According to r2SCAN, aluminium antimonide in F-43m (in tension along [111], other stresses relaxed) has a distance between the Al-Sb neighbours that the load stretches most (at 0% tensile strain) of 2.674 Å, a distance between the Al-Sb neighbours that the load stretches most (at 1% tensile strain) of 2.689 Å, a distance between the Al-Sb neighbours that the load stretches most (at 2.5% tensile strain) of 2.712 Å, a distance between the Al-Sb neighbours that the load stretches most (at 5% tensile strain) of 2.757 Å, a distance between the Al-Sb neighbours that the load stretches most (at 7.5% tensile strain) of 2.808 Å and a distance between the Al-Sb neighbours that the load stretches most (at 10% tensile strain) of 2.867 Å.